Simulation summary

BaSm2O4 in Pnma, No. 62 was studied in a calculation of effective masses (r²SCAN on HSE06's structure, without spin-orbit coupling), where its energy separation to the next band at the valence band maximum equals 0.06 eV. BiSb4(N2)(N3)11 in P1, No. 1 was studied in r²SCAN+rVV10, where its computed smallest direct gap equals 1.10 eV. Within r²SCAN+rVV10, Mg3ZnIn8S16 in P-4m2, No. 115 is found to have a bulk modulus B of 76 GPa. Mg2Ti3Fe2 in I4/mmm, No. 139 was studied in r²SCAN, where its bulk modulus B equals 77 GPa. Within r²SCANh, UW23N48 in C222, No. 21 is found to have a ΔH_f of -0.26 eV atom⁻¹. SrSi4O9 in Ama2, No. 40 was studied in a search for surface states (r²SCAN), where its computed energy by which filled surface states extend into the bandgap equals 0.27 eV. Ag2BeSiSe2S2 in C2, No. 5 was studied in HSE06 with spin-orbit coupling where it matters, averaged at 300 K, over all directions, where its HSE06 mean hole effective mass m_h* equals 0.97 m₀. Within r²SCAN+rVV10, 3R-NbSe2 in R3m (remark: the magnetic order is undecided) is found to have a site magnetic moment (max.) of 0.54 μB, a spontaneous magnetization of 0.15 T, a magnitude of the spin polarisation of the Fermi-level density of states of 70 % and an energy of the lowest non-ferromagnetic order relative to the ferromagnetic state of 1 meV per magnetic atom. Within r²SCAN, from the Fermi surface, Re4MnIr5 in Pmma, No. 51 is found to have an average plasma frequency ω_p of 3.89 eV. Cs2NbI4F2 in I4/mmm, No. 139 was studied in r²SCAN+rVV10, where its average volume per atom equals 39.0 A^3/atom. The (0001) surface of Pt3Cu5 in P63/mmc (sites: 2) was studied in RPA, on RPBE's structures, where its CO adsorption energy E_ads calculated within the random-phase approximation (RPA) equals -1.15 eV. a (110)-oriented CuMg2AlSe4 surface in Pmn21, No. 31 (atoms: as cut, against: water) was studied in HSE06, as a correction to r²SCAN+rVV10, where its HSE06 depth of the valence band maximum below the vacuum level equals 5.39 eV and its EA (HSE06) equals 2.56 eV.